At the DD-PBE0 on HSE06 geometries level, a fluorine-for-arsenic substitution in zinc-blende GaAs (space group F4̄3m) (charge +1, spin 1/2, about Cs symmetry, nucleus: As with 4 Ga at 2.45 Å, 6.19 Å from the atom with the most spin, mean of 2 alike) (remark: this charge is never the stable one; the isotropic part lacks core polarization) shows an isotropic ⁷⁵As hyperfine coupling a of 40.8 MHz and an axial ⁷⁵As hyperfine coupling b (A∥ = a + 2b) of 5.85 MHz.